Au4AgIn (Cmmm) | HSE | computed band gap: 0.0 eV
trigonal HgAsSb (P3m1) | HSE | computed band gap: 0.0 eV
BiSeI (P21/m), -1% biaxial strain in the (100) plane | rev-vdW-DF2 | computed band gap: 1.3 eV; vs experimental value: unstrained BiSeI (SbSI type, Pnma): band gap 1.32 eV
monoclinic Y3CoTe (P21/m), +3% shear, axes [010] and [100] | HSE12s | computed band gap: 0.0 eV